orthorhombic AlAs2In3Sb2 (Cmm2) was studied in HISS+SOC, where its calculated band-gap energy equals 0.71 eV.

Within DFT (PBEsol), trigonal O6PbSrTe (P312) (+3% shear strain between [0001] and [11-20]) (remark: without LO-TO splitting) is found to have a maximum zone-center phonon frequency (no LO-TO splitting) of 652 cm^-1.

Within DFT (PBEsol), cubic HfInPtRh (F-43m) (remark: without LO-TO splitting) is found to have a maximum zone-center phonon frequency (no LO-TO splitting) of 162 cm^-1.

Within r2SCAN meta-GGA, rhombohedral F6HgSi (R-3) is found to have a cell volume per atom of 12.5 Å³/atom.

tetragonal Hf3O8Zr (P-4m2) (-2.25% biaxial strain in the (100) plane, other dimensions held) was studied in DFT (PBEsol), where its strain-induced change in total energy equals 15.93 meV per atom and its ⟨σ∥⟩ (tension positive) equals -10.99 GPa.

Within r2SCAN meta-GGA, trigonal Ca3N2 (P-3m1) (+2.4% biaxial strain in the (10-10) plane, other dimensions held) (remark: without LO-TO splitting) is found to have a maximum zone-center phonon frequency (no LO-TO splitting) of 405 cm^-1.

orthorhombic CsHgSe3Y (Cmcm) was studied in DFT (PBEsol), where its min. optical phonon freq. at Γ (imag. as negative) equals 32.71 cm^-1, its directionally averaged lattice thermal conductivity κL at 300 K equals 0.802 W m-1 K-1 and its isotopically pure lattice thermal conductivity κ_pure at 300 K, averaged over x, y and z equals 0.805 W m-1 K-1.

Within DFT (PBEsol), TaHf2W3 (P4/mmm) (on the lattice of TaNb2W3) is found to have a min. optical phonon freq. at Γ (imag. as negative) of 62.73 cm^-1.

hexagonal AlC2Ta3 (P63/mmc) (+1% uniaxial strain along [0001]) was studied in DFT (PBEsol), where its min. optical phonon freq. at Γ (imag. as negative) equals 48.43 cm^-1.

Within r2SCAN meta-GGA, trigonal C4SiTaZr2 (P3m1) (-1.5% biaxial strain in the (11-20) plane) is found to have an a of 3.381 Å, a c-axis lattice parameter of 11.22 Å, a D_calc of 6.477 g/cm^3, an average nearest-neighbor distance of 2.022 Å, a min. C–1NN distance of 1.948 Å and a longest C bond length in the first coordination shell of 2.174 Å.

BiAlS3 (P21/m) was studied in r2SCAN meta-GGA, where its average distance from the Al site to its 6 nearest neighbors equals 2.437 Å.

Within DFT-LDA, orthorhombic CdMgTe2 (Pmn21) is found to have an E_f of -0.55 eV per atom.